DFT results

Task: estimate the transition-state theory on r²SCAN+rVV10 result for the reaction O-H* + Ru(tmm)(CO)3 → O-Ru(CO)3(tmm·H)* (Ru(tmm)(CO)3 = tricarbonyl(trimethylenemethane)ruthenium) at a full inhibitor layer of butyl(dimethylamino)dimethylsilane (bound by SiMe2(nBu)(NMe2) + H* → SiC6H15* + C2H7N; 0.7 per nm²) on methylated amorphous SiO2 as a model for SiOCH, with 2.8 Si–CH3 nm⁻² and 1.4 OH nm⁻² (1.45 nm² cell, gas at 10 Pa) (remark: not checked against measurements; a higher saddle may lie on the way; an unconfirmed saddle; one patch of a glass that a learned potential made; the product can fall back, so it assumes a further step that takes 1 s; the slab may have a lower form; with estimated vibrations).
Answer: log10 of the net rate per site in s⁻¹, ignoring competing reactions (150 °C) -15.6, log10 of the net rate per site in s⁻¹, ignoring competing reactions (250 °C) -15.3 and log10 of the net rate per site in s⁻¹, ignoring competing reactions (350 °C) -15.1